Calculated properties

NbHSe2 [No. 160], spin polarization neglected; r²SCAN+rVV10; calculated minimum direct band gap 2.17 eV
CsBaBr3 [P21/m]; HSEsol; calculated minimum direct band gap 5.35 eV; ρ 3.87 g/cm³; decomposition energy (negative if stable) 64 meV atom⁻¹; vs measured: CsBaBr3 (phase not stated): density 3.8 g/cm³ (single crystal, Eu-doped)
PbSrO2 [No. 166]; HSE06; calculated minimum direct band gap 2.57 eV; ρ 7.78 g/cm³; decomposition energy (negative if stable) 129 meV atom⁻¹
CaSc2SnO6 [P-1]; PBE; calculated minimum direct band gap 3.89 eV
MgH2 [No. 227]; HSE06; calculated minimum direct band gap 5.86 eV; ρ 1.14 g/cm³; decomposition energy (negative if stable) 62 meV atom⁻¹; vs measured: MgH2 (P42/mnm): density 1.45 g/cm³
ordered ZrBr1.5Cl0.5 [No. 11]; HSE06; calculated minimum direct band gap 1.03 eV
Mn2FeO3F [Ima2]; r²SCAN+U+rVV10; calculated minimum direct band gap 1.06 eV
NaP2N3F2 [No. 143]; HSE06; calculated minimum direct band gap 6.20 eV; ρ 2.61 g/cm³; decomposition energy (negative if stable) 63 meV atom⁻¹
SrTlCs2Br5 [No. 26]; r²SCAN; calculated minimum direct band gap 3.20 eV
Cs2HfTe3 [Cmcm]; PBE; calculated minimum direct band gap 0.99 eV
SnAg2RaTe4 [No. 23]; HSE06; calculated minimum direct band gap 0.24 eV
PdNa2I4 [No. 11], spin polarization neglected; r²SCAN+rVV10; calculated minimum direct band gap 1.07 eV
VCsI3 [No. 194]; HSE06; calculated minimum direct band gap 3.80 eV
RbTe [No. 55]; HSE06; calculated minimum direct band gap 1.70 eV
MgLiNaO2 [No. 156]; HSE06; calculated minimum direct band gap 4.64 eV
Cr5Ba6SiO16 [No. 146]; HSE06; calculated minimum direct band gap 2.92 eV; ρ 5.62 g/cm³